DFT results

palmierite-type strontium orthovanadate by PBE → magnetization M 0.00 μ_B/atom
VReO$_6$ (Cm) by r2SCAN+rVV10 → theoretical density 5.02 g/cc, ΔE vs. competing phases 55 meV atom⁻¹, E$_{coh}$ per atom 5.72 eV atom⁻¹
Os$_2$OCl$_8$ (P-1) by r2SCAN+rVV10 → calculated direct band gap 0.81 eV
LiIr2B (P63/mmc) by r²SCAN → bulk modulus K 172 GPa
Li$_4$CoO$_4$ (Cmcm) by HSE06 → calculated direct band gap 3.21 eV, theoretical density 2.89 g/cc
Ru$_2$ZrSi (Fm-3m) by r²SCAN → atomic volume 14.7 Å³ per atom
Tm$_2$In (Cmmm) by r²SCAN (remark: 4f moments left out) → magnetization M 0.00 μ_B/atom
FeCo$_2$Ir$_2$ (I4/mmm) by r²SCAN → theoretical density 14.52 g/cc, ΔE vs. competing phases 65 meV atom⁻¹, E$_{coh}$ per atom 5.70 eV atom⁻¹, total density of states (TDOS) at E$_F$ 0.40 per eV per atom
vanadium ferrite (Fe$_2$VO$_4$) (C2/m) by HSE06 → Heyd–Scuseria–Ernzerhof (HSE06) energy gap E$_g$ 1.49 eV
MgVP2O7 (C2) by r2SCAN+U → theoretical density 3.44 g/cc, ΔE vs. competing phases 18 meV atom⁻¹
CsTlO$_2$ (P6$_3$/mmc) by r2SCAN+rVV10 → magnetization M 0.00 μ_B/atom
Li$_2$CdAl$_2$Te$_5$ (P1) by HSEsol → enthalpy of formation -0.76 eV atom⁻¹
Cr$_2$CuH$_2$ (I4/mmm), double counting: fixed, kelvin: 600 by PBEsol+DMFT at 600 K with a fixed double counting, paramagnetic → band gap of the paramagnetic state from DMFT 0.0 eV, DMFT mass enhancement 1/Z 2.4, Sommerfeld constant per formula unit calculated within DMFT 39.9 mJ/(mol K²), largest dynamically screened local magnetic moment along a single axis in the paramagnetic phase (DMFT) 1.2 Bohr magnetons, largest DMFT instantaneous local moment m$_{inst}$ along the spin quantisation axis 2.34 Bohr magnetons
Al$_2$V$_3$Mo$_7$O$_{18}$ (P1) by r2SCAN+U → enthalpy of formation -2.28 eV atom⁻¹
CePrAl$_2$O$_6$ (R32) by PBE (remark: 4f moments left out) → maximum local magnetic moment 0.93 Bohr magnetons, net magnetization 0.11 T
ordered K$_{0.5}$Na$_{0.5}$S (P6$_3$/mmc) by r²SCAN → dE_g/dT near 300 K (fixed lattice, r2SCAN phonons) -0.792 meV/K